First-principles data

When Cr replacing In in bixbyite In₂O₃ (In site with C2 symmetry, neutral charge state, 3 unpaired electrons, defect concentration 1×10²⁰ cm⁻³) is calculated with r²SCAN + T-matrix and Boltzmann transport (remark: this method missed its lab check; leaves out scattering by the defect's spin or reorientation), the lattice thermal conductivity at 200 K is 21.6 W/(m K), the lattice thermal conductivity at 400 K is 9.35 W/(m K) and the lattice thermal conductivity at 600 K is 6.22 W/(m K).